Computed values

Tb2CTe (space group P63/mmc) by HSE06 (remark: 4f levels left out) → computed Eg 0.00 eV
La3Nb8O24 (space group C2/m) by r2SCAN → computed Eg 0.00 eV
LiSrSbS3 (space group P21/c) by HSE06 → computed Eg 2.48 eV
ScAuAl2 (space group Cmcm) by r2SCAN → computed Eg 0.00 eV